Compound & System & Method & Remark & net GPC (Mo, 200 °C) [atoms/nm²] & net GPC (Si, 200 °C) [atoms/nm²] & net GPC (Mo, 300 °C) [atoms/nm²] & net GPC (Si, 300 °C) [atoms/nm²] \\
\hline
thermal ALD of MoSi2 on Si-terminated hexagonal MoSi2(10-11) from Mo(N(CH3)2)4, then SiH3CH3 & doses: 10 Pa for 2 s then 100 Pa for 10 s, with 5 s purges & a mean-field microkinetic model on rev-vdW-DF2 (worse than guessing on published processes) & this model missed its lab check; growth from the precursor alone may be false; the model has no sink for the precursor's carbon, so any that stays limits growth; saturation is unsure, as dense layers rebuild the surface; unlimited, CVD-like growth from an endless supply of gas, off the film's composition, with solid Mo2C favoured & 1100 & 0.20 & 54000 & 7.3 \\